Simulation summary

Sr2GaSi (space group Amm2) was studied in MS2, where its DOS near EF (about ±0.2 eV) equals 0.365 states/eV per atom and its ⟨vF⟩ equals 3.609 10⁵ m/s.
RhPd (space group P3m1) was studied in vdW-DF3-opt2, where its DOS near EF (about ±0.2 eV) equals 1.783 states/eV per atom and its ⟨vF⟩ equals 2.680 10⁵ m/s.
Within DFT-r2SCAN, HfV2WN4 (space group Pmm2) (in the unit cell of HfNb2WN4) is found to have a DOS near EF (about ±0.2 eV) of 0.329 states/eV per atom.
rock salt SnAs was studied in DFT-PBEsol, where its DOS near EF (about ±0.2 eV) equals 0.313 states/eV per atom, its ⟨vF⟩ equals 15.09 10⁵ m/s, its G_VRH equals 35.98 GPa, its Young's modulus (Voigt–Reuss–Hill average) equals 92.84 GPa, its C11 equals 162.8 GPa and its C12 equals 29.17 GPa.